Simulation summary

HSE06 run on ordered Hf₀.₅Zr₀.₅Ir₂Ga (Cmmm, No. 65) finished: polycrystalline longitudinal sound velocity = 4.912 km/s, transverse elastic wave velocity in the polycrystal = 2.606 km/s, Debye temperature from elastic constants = 347.0 K